Calculated properties

orthorhombic SrCaRhCu [#38]; r2SCAN; absorption of a small sphere in water (400 to 700 nm): 22 μm²/μm³; absorption of a small sphere in water (700 to 1350 nm): 6.8 μm²/μm³
NiPtO2 [R-3m]; r²SCAN+U; absorption of a small sphere in water (400 to 700 nm): 32 μm²/μm³; absorption of a small sphere in water (700 to 1350 nm): 11 μm²/μm³
hexagonal SrZn3Al2 [#191]; r2SCAN; absorption of a small sphere in water (400 to 700 nm): 11 μm²/μm³; absorption of a small sphere in water (700 to 1350 nm): 3.4 μm²/μm³
Sr2Pd3Sb [R-3m]; r2SCAN; absorption of a small sphere in water (400 to 700 nm): 28 μm²/μm³; absorption of a small sphere in water (700 to 1350 nm): 7.8 μm²/μm³
La6Pt5Au [C2/m]; r2SCAN; absorption of a small sphere in water (400 to 700 nm): 23 μm²/μm³; absorption of a small sphere in water (700 to 1350 nm): 4.0 μm²/μm³
trigonal BiGaSe [#156]; r²SCAN+rVV10; absorption of a small sphere in water (400 to 700 nm): 16 μm²/μm³; absorption of a small sphere in water (700 to 1350 nm): 14 μm²/μm³
Ca5Ga2Al3Sn [P-6m2]; r2SCAN; absorption of a small sphere in water (400 to 700 nm): 15 μm²/μm³; absorption of a small sphere in water (700 to 1350 nm): 4.4 μm²/μm³
hexagonal SrPtP [#187]; r2SCAN; absorption of a small sphere in water (400 to 700 nm): 30 μm²/μm³; absorption of a small sphere in water (700 to 1350 nm): 3.7 μm²/μm³
tetragonal BaAg4In2 [#140]; r2SCAN; absorption of a small sphere in water (400 to 700 nm): 22 μm²/μm³; absorption of a small sphere in water (700 to 1350 nm): 7.4 μm²/μm³
orthorhombic Y2AgTe [#63]; r²SCAN+rVV10; absorption of a small sphere in water (400 to 700 nm): 25 μm²/μm³; absorption of a small sphere in water (700 to 1350 nm): 9.3 μm²/μm³
orthorhombic PuAl2Si2 [#74]; r2SCAN; absorption of a small sphere in water (400 to 700 nm): 9.6 μm²/μm³; absorption of a small sphere in water (700 to 1350 nm): 2.6 μm²/μm³
Sr6Sn2NSe [Fm-3m]; r²SCAN+rVV10; absorption of a small sphere in water (400 to 700 nm): 9.1 μm²/μm³; absorption of a small sphere in water (700 to 1350 nm): 3.9 μm²/μm³
tetragonal ZrAuSn2 [#129]; r2SCAN; absorption of a small sphere in water (400 to 700 nm): 12 μm²/μm³; absorption of a small sphere in water (700 to 1350 nm): 4.2 μm²/μm³
tetragonal IrPt2Al3 [#123]; r2SCAN; absorption of a small sphere in water (400 to 700 nm): 19 μm²/μm³; absorption of a small sphere in water (700 to 1350 nm): 7.5 μm²/μm³
La5TaN6 [C2/m]; r2SCAN; absorption of a small sphere in water (400 to 700 nm): 9.4 μm²/μm³; absorption of a small sphere in water (700 to 1350 nm): 18 μm²/μm³
tetragonal Ag3Zn [#123]; r2SCAN; absorption of a small sphere in water (400 to 700 nm): 31 μm²/μm³; absorption of a small sphere in water (700 to 1350 nm): 0.89 μm²/μm³